Calculated properties

According to r²SCAN + T-matrix and Boltzmann transport, a substitutional Co impurity at the Si site (Co_Si) in zinc-blende SiC (net charge +1 per defect, number density 1 x 10^20/cm^3, scattering by free charge carriers excluded) (remark: this method missed its lab check on dopants that give free carriers; the defect's scattering is probably a little low) has a mode-averaged phonon-defect scattering rate at 2 THz with only the interatomic force constants (IFCs) perturbed of 0.048 ns⁻¹, a mode-averaged phonon-defect scattering rate at 3 THz with only the interatomic force constants (IFCs) perturbed of 0.25 ns⁻¹, a mode-averaged phonon-defect scattering rate at 4 THz with only the interatomic force constants (IFCs) perturbed of 0.84 ns⁻¹, a mode-averaged phonon-defect scattering rate at 6 THz with only the interatomic force constants (IFCs) perturbed of 4.2 ns⁻¹, a mode-averaged phonon-defect scattering rate at 8 THz with only the interatomic force constants (IFCs) perturbed of 21 ns⁻¹ and a mode-averaged phonon-defect scattering rate at 12 THz with only the interatomic force constants (IFCs) perturbed of 42 ns⁻¹.